## La3OsO7 (space group Cmcm)
r2SCAN results
electron effective mass along c: 0.53 m0
m$_{e}$*[100]: 4.3 m0
electron effective mass along the b axis: 7.3 m0

## K3AgF7 (space group Cm)
r2SCAN results
electron effective mass along the b axis: 22 m0

## NaTeF$_{5}$ (sodium pentafluorotellurate(IV)) (space group Pnma)
r2SCAN results
electron effective mass along the b axis: 0.91 m0
electron effective mass along c: 1.2 m0
m$_{e}$*[100]: 1.3 m0

## CdMn$_{2}$SnCl$_{8}$ (space group P2/m)
r2SCAN+U+rVV10 results
m$_{e}$*[100]: 1.2 m0
electron effective mass along the b axis: 1.7 m0
electron effective mass along c: 21 m0

## C$_{8}$H$_{8}$CuN$_{4}$NaO$_{2}$Se$_{4}$ (space group P2$_{1}$/c)
r2SCAN+rVV10 results
electron effective mass along the b axis: 9.8 m0
effective electron mass at 34° to the [101] direction: 12 m0
effective electron mass at 20° to the [10$\bar{1}$] direction: 36 m0

## Rb$_{4}$La$_{3}$NpSe$_{8}$ (space group R$\bar{3}$m)
r2SCAN+rVV10 results
m$_{n}$* parallel to the (001) plane: 0.62 m0
electron effective mass along c: 0.81 m0

## Li$_{2}$HgRhF$_{8}$ (space group Cmmm)
r2SCAN results
electron effective mass along the b axis: 45 m0

## BaSr$_{2}$Np$_{3}$N$_{8}$ (space group R3m)
r2SCAN results
m$_{n}$* parallel to the (001) plane: 3.2 m0
electron effective mass along c: 34 m0

## MgSnSe2 (space group R-3m)
r2SCAN results
m$_{n}$* parallel to the (001) plane: 0.39 m0
electron effective mass along c: 0.20 m0

## C18H14ClNO4 (space group P-1)
r2SCAN+rVV10 results
effective mass of electrons at an angle of 13° to the normal of the (100) plane: 42 m0

## CaCuP2O7 (space group P-1)
r2SCAN results
m$_{e}$* at 20° from the (010) plane normal: 47 m0

## K3BiPu2S6 (space group C2/m)
r2SCAN+rVV10 results
m$_{e}$*[100]: 8.7 m0
electron effective mass along the b axis: 23 m0

## CsHgTe (space group Immm)
r2SCAN+rVV10 results
m$_{e}$*[100]: 0.17 m0
electron effective mass along c: 0.20 m0
electron effective mass along the b axis: 24 m0

## Zn$_{4}$OF$_{6}$ (space group P6$_{3}$mc)
r2SCAN results
m$_{n}$* parallel to the (001) plane: 0.37 m0
electron effective mass along c: 0.39 m0

## Ag$_{2}$AlBS$_{4}$ (space group I$\bar{4}$)
r2SCAN results
m$_{n}$* parallel to the (001) plane: 0.27 m0
electron effective mass along c: 0.28 m0

## NaCa$_{2}$PuTe$_{4}$ (space group P2/m)
r2SCAN+rVV10 results
effective electron mass at 2° to the [101] direction: 4.6 m0
electron effective mass along the b axis: 16 m0